Simulation summary

With r2SCAN+rVV10, we obtain for the band of the bend of SiH bonded to three Si (mixed with the symmetric Si-C stretch of CH3 bonded to Si; 2 modes per cell) at the reacting site after the step Si-H* + SiMe3Cl → Si-SiMe3* + HCl on Si(100)-(2×1) with the dangling bond of each dimer atom saturated by H (1.2 nm² cell) (remark: the product may have lower forms) a share of the named motion in the band of 75 %.

Calculations on the band of the bend of SiH bonded to three N (mixed with the antisymmetric Si-N stretch of NH bonded to two Si; the higher in wavenumber of 2 such; 3 modes per cell) on β-Si3N4(0001) with 6.0 Si-H and 6.0 NH per nm² (1.5 nm² cell) with r2SCAN+rVV10 (remark: less sure, as it couples to atoms that were held) yield a share of the named motion in the band of 49 %.

Calculations on the band of the rock of CH2 bonded to C and Mo (one mode per cell) at the reacting site after the step O-MoCl4* + AlEt3 → O-MoEtCl3* + AlEt2Cl (earlier: MoCl5 binds at O-H and loses Cl as HCl) on α-cristobalite SiO2(101) with a single-silanol density of 4.9 nm⁻² (1.6 nm² cell) with r2SCAN+rVV10 (remark: the product may have lower forms) yield a share of the named motion in the band of 78 %.

Calculations on the band of the skeletal bend at Mo bonded to Cl and three O (mixed with the skeletal bend at Ga bonded to three As and O; one mode per cell) at the reacting site after the step O-H* + MoO2Cl2 → O-MoO2Cl* + HCl on OH/H-terminated GaAs(110) (one OH on each surface Ga, one H on each surface As) (1.4 nm² cell) with r2SCAN+rVV10 (remark: the product may have lower forms) yield a share of the named motion in the band of 57 %.

Calculations on the band of the bend of NH bonded to two Mo and N (the higher in wavenumber of 2 such; one mode per cell) at the reacting site after the step N2H4 → NHNH2* + H* (N2H4 dissociates at a bond to H) on pristine Mo(110) (1.1 nm² cell) with r2SCAN+rVV10 (remark: the product may have lower forms) yield a share of the named motion in the band of 80 %.

Calculations on the band of the bend of CH bonded to two C and Ru (mixed with the C-C stretch of CH bonded to two C and Ru; the highest in wavenumber of 7 such; 3 modes per cell) at the reacting site after the step RuCp2 → C10H9Ru* + H* (RuCp2 dissociates at a C-H bond of a ring) on Ir(111), with a quarter layer of O in fcc hollows (2×2) (1.0 nm² cell) with r2SCAN+rVV10 (remark: the product may have lower forms) yield a share of the named motion in the band of 57 %.

Calculations on the band of the bend of OH bonded to two Zn (the lower in wavenumber of 2 such; one mode per cell) at the reacting site before the step O-SiH3* + H2O → O-SiH2(OH)* + H2 (earlier: SiH3(NiPr2) binds at O-H and loses NiPr2 as HNiPr2) on amorphous InGaZnO4 surface carrying 6.9 × 10¹⁴ OH/cm² (1.2 nm² cell) with r2SCAN+rVV10 (remark: one small patch, and a learned potential made the glass) yield a share of the named motion in the band of 72 %.

With r2SCAN+rVV10, we obtain for the band of the skeletal bend at N bonded to two C and Ge (mixed with the skeletal bend at Ge bonded to three Ge and N; the higher in wavenumber of 2 such; one mode per cell) at the reacting site after the step Ge-H* + Hf(NEtMe)4 → Ge-NEtMe* + HfH(NEtMe)3 on Ge(100)-(2×1) with the dangling bond of each dimer atom saturated by H (1.3 nm² cell) (remark: the product may have lower forms) a share of the named motion in the band of 51 %.

With r2SCAN+rVV10, we obtain for the band of the skeletal bend at C bonded to two C and O (mixed with the skeletal bend at CH bonded to two C and Ru; rock of CH3 bonded to C; the highest in wavenumber of 4 such; one mode per cell) at the reacting site after the step Cu(acac)2 → Cu(acac)* + acac* on pristine Ru(0001) (1.0 nm² cell) (remark: the product may have lower forms) a share of the named motion in the band of 41 %.

With r2SCAN+rVV10, we obtain for the band of the Hf-O stretch of O bonded to Hf and Si (mixed with the skeletal bend at Si bonded to two C, N and O; one mode per cell) at the reacting site after the step O-H* + SiMe2(NMe2)2 → O-SiMe2(NMe2)* + HNMe2 on (-111) facet of monoclinic HfO2 hydroxylated to 2.3 terminal and 2.3 bridging OH sites per nm² (1.3 nm² cell) (remark: the product may have lower forms; less sure, as it couples to atoms that were held) a share of the named motion in the band of 50 %.

Calculations on the band of the bend of CH bonded to two C and three W (mixed with the skeletal bend at CH bonded to two C and three W; bend of CH bonded to two C and two W; the 3rd highest in wavenumber of 3 such; one mode per cell) at the reacting site after the step RuCp2 → Ru(C5H5)* + C5H5* on pristine W(110) (1.1 nm² cell) with r2SCAN+rVV10 (remark: the product may have lower forms) yield a share of the named motion in the band of 31 %.

Calculations on the band of the bend of OH bonded to two Al and Hf (mixed with the bend of OH bonded to two Al; the lower in wavenumber of 2 such; 2 modes per cell) at the reacting site before the step O-H* + (O)2HfCl2* → (O)3HfCl* + HCl (earlier: HfCl4 binds at O-H and loses Cl as HCl, then the grafted group loses Cl as HCl to another O-H) on hydroxylated α-Al2O3(0001), with 15.3 bridging OH per nm² (1.4 nm² cell) with r2SCAN+rVV10 yield a share of the named motion in the band of 46 %.

With r2SCAN+rVV10, we obtain for the band of the bend of OH bonded to two Zr (the 4th highest in wavenumber of 4 such; one mode per cell) at the reacting site after the step O-H* + MoO2Cl2 → O-MoO2Cl* + HCl on hydroxylated monoclinic ZrO2(001) (bridging OH density 7.5 nm⁻²) (1.1 nm² cell) (remark: the product may have lower forms; less sure, as it couples to atoms that were held) a share of the named motion in the band of 74 %.

Calculations on the band of the symmetric Ti-F stretch of F bonded to two Ti (mixed with the motion of the slab's own bonds; 6 modes per cell) on fluorinated rutile TiO2(110), with 5.2 terminal F and 5.2 bridging F per nm² (1.1 nm² cell) with r2SCAN+rVV10 (remark: one of several forms of this termination; less sure, as it couples to atoms that were held) yield a share of the named motion in the band of 70 %.